Calculated properties

Task: estimate the PET-MAD-S 1.6 (machine-learned potential) result for rhombohedral In4Al3P5Bi2 in R3m.
Answer: enthalpy of formation -0.15 eV per atom

Q: What does PBEsol give for hexagonal RhCo5 in P-62m?
A: The enthalpy of formation is 0.03 eV per atom.

Q: What does HSE06+D3(BJ) give for triclinic C48H20I4 in P-1?
A: The calculated E_g^dir is 2.754 eV.

In experiments on CaH2 (Pnma), the density is 1.902 g/cm³ (298 K).
Task: estimate the HSE06 result for tetragonal CaH2 in P4/nmm.
Answer: ρ_calc 1.912 g cm⁻³, average nearest-neighbor distance 2.267 Å, unit-cell edge length a 3.562 Å, lattice constant c 5.764 Å and average distance from the H site to its 3 nearest neighbors 2.380 Å

Task: estimate the PBEsol result for Ti2CSi MAX phase (remark: doubtful).
Answer: density of states within about 0.2 eV of the Fermi energy 0.363 states/eV per atom

When Cu2HgSnS4 (I-42m) is measured, a = 5.575 Å (tetragonal) and the density is 5.56 g/cm³ (tetragonal, experimental density).
Task: estimate the r2SCAN result for Cu2HgSnS4 in I-42m.
Answer: unit-cell edge length a 5.589 Å, lattice constant c 10.93 Å, ρ_calc 5.590 g cm⁻³ and average nearest-neighbor distance 2.358 Å

Task: estimate the PET-OMat-S (machine-learned potential) result for MnFe3Pt in I4mm.
Answer: enthalpy of formation -0.05 eV per atom

Task: estimate the PBEsol+DMFT result for hexagonal VSe in P63/mmc (+2% biaxial strain parallel to (0001)) (remark: not the ground state).
Answer: largest persistent d-electron local moment in the paramagnet 2.956 μB and maximum instantaneous local moment of a d shell 3.101 μB

Task: estimate the PBEsol result for monoclinic In3GaP2Sb2 in Cm.
Answer: mean atomic volume 28.2 Å³/atom

Task: estimate the HSE06 result for hexagonal BaCaSbH in P63mc (remark: doubtful).
Answer: hole effective mass (harmonic mean over directions) 1.098 mₑ

Task: estimate the PET-OMat-S (machine-learned potential) result for orthorhombic LaPd4Al in Cmmm.
Answer: min. optical phonon freq. at Γ (imag. as negative) 60.12 cm⁻¹

Task: estimate the rMS-RPBEl result for trigonal InB7P6As2 in P3m1 (-1.6% biaxial strain parallel to (0001)).
Answer: density of states within about 0.4 eV of the Fermi energy 0.101 states/eV per atom

Task: estimate the rev-vdW-DF2 result for Nb3Ti2Se7Te3 in P3m1.
Answer: calculated E_g 0.00 eV

Q: What does r2SCAN+D3(BJ) give for Mo2WSnS8 in Amm2?
A: The density of states within about 0.4 eV of the Fermi energy is 0.361 states/eV per atom.

Q: What does PBEsol+DMFT give for orthorhombic Sr2Rh2Ni in Immm?
A: The largest persistent d-electron local moment in the paramagnet is 0.299 μB, the maximum instantaneous local moment of a d shell is 1.084 μB and the quasi-particle mass in units of the bare band mass is 1.520.

Q: What does HSE06+D3(BJ) give for ZrTeS2 in Pm (remark: doubtful: it includes the strain energy of another functional's geometry)?
A: The enthalpy of formation is -1.22 eV per atom.

Task: estimate the vdW-DF2 result for rhombohedral SiI3 in R-3.
Answer: hole effective mass (harmonic mean over directions) 1.745 mₑ, polycrystalline shear modulus in the Voigt-Reuss-Hill approximation 5.77 GPa, Young's modulus (Voigt–Reuss–Hill average) 14.74 GPa, C11 22.07 GPa and C12 7.55 GPa

Q: What does r2SCAN+D3(BJ) give for 3R-NbS2 in R3m (at 2 GPa)?
A: The reflectance R at λ = 589 nm is 25.77 %, the index of refraction n for 589 nm light is 3.026, the k (589 nm) is 0.312, the index of refraction n for 193 nm light is 1.945 and the k (193 nm) is 2.275.

Q: What does AM05 give for monoclinic CdGeZn2O4 in P2/m?
A: The average electron effective mass is 0.49 mₑ.

Q: What does SOGGA11 give for triclinic C28H15N5 in P-1 (external pressure of 2 GPa)?
A: The density of states within about 0.4 eV of the Fermi energy is 0.102 states/eV per atom.

Task: estimate the BLYP result for rhombohedral ScGe3O6H3 in R3m (external pressure of 6 GPa).
Answer: average electron effective mass 0.72 mₑ

Q: What does PBEsol give for orthorhombic SnGeSi8 in Imm2 (+2% [001] uniaxial strain)?
A: The calculated E_g^dir is 0.229 eV.

Task: estimate the PBEsol result for orthorhombic KVHFCl2 in Pmmm.
Answer: enthalpy of formation -1.51 eV per atom

Task: estimate the SOGGA result for trigonal NbMn3Ga2C2 in P3m1 (alternating spin-up and spin-down (11-20) planes).
Answer: net magnetization 0.00 μ_B/atom

Task: estimate the PBEsol result for monoclinic Na2MgSnSSe3 in Cm.
Answer: bulk modulus 31 GPa

Task: estimate the SevenNet-0 (machine-learned potential) result for tetragonal VNi in I41/amd.
Answer: bulk modulus 195 GPa

Task: estimate the r2SCAN result for D024 TiPt3 in P63/mmc (+1.5% biaxial strain parallel to (10-10)).
Answer: strain perpendicular to the (10-10) plane -1.194 %

Task: estimate the r2SCAN result for monoclinic MoAs2 in C2/m (+3.6% biaxial strain parallel to (001)).
Answer: d_max from As to its first coordination shell 3.039 Å and strain perpendicular to the (001) plane -2.196 %

Task: estimate the PBEsol result for monoclinic Ti2WAl2 in C2/m.
Answer: bulk modulus 144 GPa

Task: estimate the MN12-SX result for tetragonal AgCu in P4/mmm (+1% [100] uniaxial strain).
Answer: density of states within about 0.2 eV of the Fermi energy 0.230 states/eV per atom

Q: What does RPA@r2SCAN give for trigonal Y2ZrN3 in P-3m1?
A: The enthalpy of formation is -1.90 eV per atom.

Q: What does mBEEF give for orthorhombic TaSe5 in Cmcm (-1% biaxial strain parallel to (100))?
A: The density of states within about 0.4 eV of the Fermi energy is 0.322 states/eV per atom.